Calculated properties

formula	symmetry	system	functional	remark	result
tungsten cluster (n = 3) on a bare monoclinic-phase ZrO<sub>2</sub>(-111) substrate	-	best structure from the search, no reaction with the substrate	DFT (PBEsol)	the same calculation in r2SCAN+rVV10 missed its lab check; rests on an intact structure that is metastable against reacting with the surface	binding energy per atom against isolated adatoms (positive if bound) 2.16 eV; energy to detach one atom as an isolated adatom 3.56 eV; energy per atom relative to the bulk metal 3.59 eV; binding energy per atom against free atoms (positive if bound) 5.56 eV
Al(CH3CH(CH2)CH3)Cl adsorbed on Al/Cu-terminated θ-CuAl2(101)	-	-	optB88-vdW//rev-vdW-DF2	the same calculation in rev-vdW-DF2 missed its lab check	formation energy (against Al(s), CH4(g), HCl(g) and H2(g)) 0.18 eV
Ni<sub>3</sub>Si (nickel silicide)	Pm-3m	argon trapped by the nickel vacancy, 11 Ni and 1 Si neighbouring Ar, after migration of one Si from its own sublattice to that of Ni	RPBE on rescaled r²SCAN geometries	not checked against measurements; the lowest interstitial has a host atom off its site, which may take a high barrier to reach; in the undisturbed crystal it would dissolve less, bind to vacancies more strongly and perhaps move faster; the small cell strains the interstitial, raising its energy	binding energy of interstitial Ar to the vacancy (positive if they attract, without zero-point energy) 4.05 eV; binding energy of interstitial Ar to the vacancy (positive if they attract, with zero-point energy from r2SCAN) 4.05 eV
amorphous SiO<sub>2</sub> (4.1 OH/nm²)	-	etch step (*O)2SiF2 + HF(g) + NH3(g) → (*O)SiF3 + *OH + NH3(g) (HF breaking the Si-O back bond, with NH3 as the proton's relay), 1.45 nm² cell, Si site starting with 1.58 and 1.58 Å bonds to F and 1.59 and 1.61 Å bonds to O	ωB97M-V//r²SCAN+rVV10	not checked against measurements; one patch of a glass that a learned potential made; one site of one small amorphous model; the reference surface relaxed to a lower form; the surface is metastable, as it has a lower form	reaction energy (from the separated reactants to the separated products) -0.27 eV; reaction energy (from the separated reactants to the separated products, at the best site found) -0.48 eV
bare Pt(111)	-	ordered monolayer of the alkyne C14H26 (R-C≡CH → RCC* + ½ H2, R = dodecyl), 4.28 molecules per nm², 2 per cell	rev-vdW-DF2	-	number of gauche bonds in the tails 0 per cell; mean number of bonds to the surface 4.5 per molecule; mean bond length from the molecule's C to the surface's Pt 2.10 Å
reaction CH3OH* → CH3* + OH* on Ir(211) precovered with 1.6 hfac per nm²	-	1.82 nm² cell, hfac: hexafluoroacetylacetonate	rev-vdW-DF2	-	C-O distance in the transition state (breaking bond) 2.00 Å; magnitude of the transition state's imaginary frequency (rigid slab) 542 cm-1; net Bader charge on the adsorbate in the transition state -0.01 e; zero-point correction to the forward barrier -0.14 eV
unsupported 2-cation-layer (010) slab cleaved from ferroelectric o-Hf<sub>0.5</sub>Zr<sub>0.5</sub>O<sub>2</sub> (Pca21)	-	P<sub>s</sub> along c, interleaved Hf and Zr atomic layers, nothing adsorbed	r²SCAN+rVV10	not checked against measurements; it may have no barrier to the lower form; only metastable	polar displacement in the film's middle as a share of the bulk's (along the bulk's direction) 99 %; polar displacement of the cations relative to the anions in the film's middle (in-plane magnitude) 0.285 Å; polar displacement of the cations relative to the anions in the film's middle (out-of-plane magnitude) 0.000 Å
threefold-coordinated Ga atom with one dangling bond and three N neighbours, near the interface between Al<sub>2</sub>O<sub>3</sub> and Al<sub>0.25</sub>Ga<sub>0.75</sub>N(0001)	-	0.9 Å into the Al0.25Ga0.75N from interface 1, the Ga face, (0001), of Al0.25Ga0.75N against Al2O3, total charge 0, reaction: among the atoms of Ga-F + H2O, a step that breaks Ga-F, O-Al, Al-F and O-H and forms O-H, Al-O and Al-F	r²SCAN+rVV10 + transition-state theory with a kT/h prefactor	one path at one site in one model; a more direct path may be much lower; the reactants have a lower arrangement; not checked against measurements	log10 of the zero-point-corrected forward rate per second (at 125 °C) 2.6; log10 of the zero-point-corrected forward rate per second (at 400 °C) 7.0
polar orthorhombic (Pca21) ZrO2 with Y on 12.5% of the cation sites and compensating vacancies on 3.12% of the O sites	-	clamped to the polar phase's (111) plane at +2% biaxial strain, in its own lowest orientation, one quasi-random Zr28Y4O62 cell	DFT (PBEsol)	not checked against measurements; the best-oriented polar phase is strongly distorted	computed band gap (counting any defect levels) 3.50 eV
chlorinated rutile TiO2(110), with 2.6 terminal Cl and 2.6 bridging Cl per nm²	-	etch step *TiCl + *O + HF(g) + H2O(g) → *TiCl-F + *O-H + H2O(g) (HF splitting its H-F bond over TiCl and O, with H2O as the proton's relay), 1.15 nm² cell	ωB97M-V//r²SCAN+rVV10	not checked against measurements; includes the strain of a crowded layer; other bonds change too; sensitive to the slab's thickness	reaction energy (from the separated reactants to the separated products) -1.27 eV
a Si vacancy near the interface of Al2O3 on 4H-SiC(0001)	-	0.8 Å into the 4H-SiC from interface 1, the Si face, (0001), of 4H-SiC against Al2O3, at a site bonded to 3 C + 1 O	TASK	one site in one model; the defect moves or rebonds away from this site; includes a wider rearrangement of the stack; not converged with the cell's size; the same calculation in HSE06 missed its lab check	effective correlation energy U (charge -3) 0.66 eV
gas-phase dissociative electron attachment e⁻ + YH(tBu)2 → Y(tBu)2⁻ (rearranged) + H	-	-	r²SCAN-D4//ωB97X-D3(BJ)	not checked against measurements	thermochemical threshold energy at 0 K 2.31 eV
W<sub>2</sub>C (tungsten carbide)	P-31m	vacancy-mediated Sc diffusion, on the W sublattice, in a pair with one W vacancy	RPBE on r²SCAN geometries	not checked against measurements; activation energies built on it missed their lab check	migration barrier (within the (001) plane) 3.14 eV; upper bound on the migration barrier (in all three dimensions) 3.23 eV; top of the highest hop in which the guest moves (above the lowest guest-vacancy pair) 2.26 eV
NbSi<sub>2</sub>(10-12) slab with one Ir atom substituted at the Nb site 3.3 Å below its Si-terminated surface	-	-	BEEF-vdW on rescaled rev-vdW-DF2 geometries	the same calculation in rev-vdW-DF2 missed its lab check on pure metals	substitution energy (Ir taken from solid Ir, Nb returned to solid Nb) 0.67 eV; segregation energy (from the like site 4.1 Å deep, negative if this site is favored) -0.32 eV
RuSi (ruthenium silicide)	Pm-3m	Ir solute, element-rich limits at μ<sub>i</sub> = μ<sub>i</sub>(pure element) or where a vacancy formation energy reaches zero, other compounds neglected	RPBE on r²SCAN geometries	the same calculation in r2SCAN missed its lab check; this route is in doubt	equilibrium activation energy of diffusion by Ru vacancies, from its most stable site (Ru-rich) 4.63 eV; equilibrium activation energy of diffusion by Si vacancies, from its most stable site (Ru-rich) 4.12 eV; equilibrium activation energy of diffusion by Ru vacancies, from its most stable site (Si-rich) 4.16 eV; equilibrium activation energy of diffusion by Si vacancies, from its most stable site (Si-rich) 5.53 eV
a-InGaO (In:Ga = 1:5)	-	Ga atom (bonded to 4 O; to 5 O without the defect; 2.16 Å from the defect) at an O vacancy (charge 0; the missing O was bonded to 2 In and 2 Ga; nearest metals Ga at 1.0 Å, Ga at 2.2 Å, In at 2.2 Å, In at 2.8 Å and Ga at 3.2 Å)	LAK on r²SCAN geometries	such values missed their lab check; a learned potential made the glass	quadrupole coupling C_Q of ⁷¹Ga 21.7 MHz
a-InGaO (In:Ga = 1:1)	-	H atom (neighbours Ga at 1.56 Å (which has 3 O), In at 2.05 Å (5 O); nearest O at 2.37 and 2.46 Å) at an O vacancy holding one H (charge +1; as H on metal; the missing O was bonded to 2 In and 2 Ga; nearest metals Ga at 1.6 Å, In at 2.2 Å, In at 2.3 Å, Ga at 2.6 Å and Ga at 3.6 Å)	HSE06 on r²SCAN geometries	such values missed their lab check, which had only other elements; a learned potential made the glass	quadrupole coupling C_Q of ²H 0.098 MHz; field-gradient asymmetry η 0.13
4H-SiC	-	Ti-on-Si substitution neighboring N in an interstitial position, 4H polytype, charge 0, Cs symmetry, local vibrational mode: the 2nd highest of 2, mostly of atoms other than the defect's N, in a phonon gap	DFT (r2SCAN)	its lab check passed, but had no case like this	harmonic wavenumber 676 cm-1; harmonic wavenumber (¹⁵N in place of ¹⁴N at the defect's N) 674 cm-1; harmonic wavenumber (¹³C in place of ¹²C at a C 1.34 Å from the defect's N) 662 cm-1
amorphous In2O3	-	H atom (neighbours In at 1.83 Å (which has 5 O), In at 1.96 Å (5 O); nearest O at 2.52 and 2.53 Å) at an O vacancy with one H 3.3 Å away (charge -1; as H on metal; the missing O was bonded to 3 In; the metals nearest to the vacant site are In at 1.4 Å, In at 1.9 Å, In at 2.3 Å, In at 3.1 Å and In at 3.8 Å)	DFT (r2SCAN)	such values missed their lab check, which had only other elements; a learned potential made the glass; metals trap two of the electrons, and in HSE06 such forms are almost never as stable as charge +1	quadrupole coupling C_Q of ²H 0.063 MHz; field-gradient asymmetry η 0.23
isolated W adatom on Cu(110) under 3% biaxial compressive strain	-	-	transition-state theory on PBEsol with r²SCAN+rVV10's prefactor	not checked against measurements; the adatom is metastable, as it's lower once it enters or rearranges the surface; the adatom is partly embedded, or the surface buckles under it; the prefactor is assumed, and may be tenfold off	rate per path of exchange with a surface atom (25 °C) 1.2e+10 s⁻¹; rate per path of exchange with a surface atom (100 °C) 4.3e+10 s⁻¹; rate per path of exchange with a surface atom (250 °C) 1.8e+11 s⁻¹
amorphous HfO<sub>2</sub> film on amorphous InGaZn<sub>4</sub>O<sub>7</sub>	-	O atom (bonded to 2 Zn at 1.95 to 1.97 Å and 1 Hf at 2.06 Å; 3.1 Å from the defect's centre; 0.5 Å into the amorphous InGaZn4O7 from the interface) at an O vacancy (charge 0; 2.7 Å into the amorphous InGaZn4O7 from the interface) in a stack	PBEsol ΔSCF on HSE06 geometries	atoms' shifts narrowly missed their lab check; one small model of the interface	core-level O 1s binding-energy shift (relative to the same atom without the defect) 0.05 eV; initial-state part of the O 1s shift (relative to the same atom without the defect) 0.12 eV; final-state (screening) part of the O 1s shift (relative to the same atom without the defect) -0.07 eV
monoclinic HfO<sub>2</sub>	-	Ni in an interstitial position, μ<sub>tot</sub>(q = 0) = 0 μB, μ<sub>tot</sub>(q = -1) = 1 μB	hybrid DFT (HSE06)	one charge is never the lowest (negative U); from an extrapolated curve; such values missed their lab check	relaxation energy (charge -1, from the geometry of charge 0) 0.84 eV; Huang Rhys factor (charge -1, from the geometry of charge 0) 22
bulk SiGe (F-43m) in which 3.12% of the silicon sites are occupied by magnesium (impurity density 7.3×10²⁰ cm⁻³)	-	neutral dopants arranged periodically in an ordered alloy, fixed undoped r2SCAN cell, without spin-orbit interaction	HSE06 on r²SCAN geometries	not checked against measurements; a negative gap means that bands overlap; its carriers are neither clearly free nor bound	computed gap between the doped cell's filled and empty bands (at the sampled k-points) -0.325 eV
wurtzite AlN	-	Be-on-Al substitution neighboring a N vacancy, charge -1, spin 1/2, about Cs symmetry, nucleus: Al with 3 N at 1.92 to 1.96 Å, 2.98 Å from the atom with the most spin, mean of 2 alike	PBEsol on HSE06 geometries	-	net spin on the atom (in its Voronoi cell) 0.149 electrons
gaseous GeH2(OH2)	-	name: aquadihydridogermanium	binary-encounter-Bethe (BEB) theory on Hartree-Fock orbitals with an ωB97M-V threshold	this method missed its lab check	peak total electron-impact ionization cross section 7.28 Å²
interstitial H in amorphous In-W-Zn-O with an In:W:Zn atomic ratio of 3:1:2	-	structure 1, 155 atoms per cell	r²SCAN + transition-state theory	a learned potential made the glass; not checked against measurements	ratio of the proton's diffusivity to the deuteron's (at 100 °C) 1.6; ratio of the proton's diffusivity to the deuteron's (at 200 °C) 1.6; ratio of the proton's diffusivity to the deuteron's (at 300 °C) 1.6; ratio of the proton's diffusivity to the deuteron's (at 400 °C) 1.7
SiH<sub>3</sub>Cl* → SiH<sub>2</sub>Cl* + H* on the Si-terminated TaSi<sub>2</sub>(10-12) surface with 7.9 CH<sub>3</sub>/nm² preadsorbed	-	supercell area of 1.53 nm²	harmonic transition-state theory on rev-vdW-DF2	this method missed its lab check on clean surfaces' barriers; the surface itself rearranges; the layer has a lower arrangement that the search missed	log10 of the backward rate constant in s⁻¹ (300 °C, per site at unit coverages) 2.5
MoN (molybdenum nitride)	Pnma	diffusion of interstitial Br, kick-out configuration with Br in place of N at the energy minimum, transport along the fastest axis [010], 1 bar Br<sub>2</sub> atmosphere, hypothetical dilute solution with no compound forming	RPBE + harmonic transition-state theory on rescaled r²SCAN geometries and vibrations	not checked against measurements; the defect's cell may have distorted, which slightly raises its energy; the small cell strains the interstitial, raising its energy; the small cell strains the saddle, raising its energy; the barrier along one axis is at rougher settings; one hop wasn't confirmed by a DFT saddle, so a barrier may be higher; a lower path may have been missed	log10 of the permeability in atoms/(m s) (100 °C) -152.7; log10 of the permeability in atoms/(m s) (400 °C) -77.2; log10 of the permeability in atoms/(m s) (800 °C) -42.1
amorphous In-Ga-Zn-O (In:Ga:Zn = 3:1:1)	-	Ga atom (bonded to 4 O; 3.73 Å from the defect) at an O vacancy (charge +2; the missing O was bonded to 2 In and 2 Zn; nearest metals Zn at 2.2 Å, In at 2.5 Å, Zn at 2.6 Å, In at 2.7 Å and Zn at 3.6 Å)	DFT (r2SCAN)	not checked against measurements; a learned potential made the glass; without the cell's charged background, about 0.2 eV higher per unit of positive charge; with the core hole its sign may differ	initial-state Ga 1s binding-energy shift (relative to its element's mean in the defect-free film) 0.23 eV; initial-state Ga 1s binding-energy shift (relative to the same atom without the defect) 0.03 eV
amorphous In-Ga-Zn-O (In:Ga:Zn = 2:2:1)	-	metal atom (of those within 4 Å) whose 1s level changes most at interstitial H (charge +1)	DFT (r2SCAN)	such values missed their lab check; a learned potential made the glass; some sites include a lasting rearrangement of the glass	size of the quadrupole coupling C_Q of ⁶⁷Zn (mean over 11 sites where that is Zn) 24.0 MHz; size of the quadrupole coupling C_Q of ⁶⁷Zn (lowest of 11 sites where that is Zn) 12.6 MHz; size of the quadrupole coupling C_Q of ⁶⁷Zn (highest of 11 sites where that is Zn) 34.4 MHz; scatter (1σ) of the size of the quadrupole coupling C_Q of ⁶⁷Zn (over 11 sites where that is Zn) 6.6 MHz
one O atom on free-standing monolayer 1H-MoS2 with two S vacancies, one in each face and as close as they can be	-	where it lands	HSE06-D3(BJ) on r²SCAN+rVV10 geometries	-	computed gap between the filled and empty levels at Γ (in a periodic sheet of 79 atoms) 1.77 eV
amorphous In-Ga-Zn-O (In:Ga:Zn = 1:3:2)	-	hydroxyl's O at interstitial H (charge +1)	HSE06 ΔSCF on r²SCAN geometries	a learned potential made the glass; some sites include a lasting rearrangement of the glass	scatter (1σ) of the core-level O 1s binding-energy shift (over 35 sites) 0.45 eV